First-principles data

| Compound | Space group | Functional | Calculated band gap [eV] |
|---|---|---|---|
| triclinic Mg2O7V2 | - | HISS | 5.02 |
| Al3As3InSb | P3m1, No. 156 | HSE | 1.07 |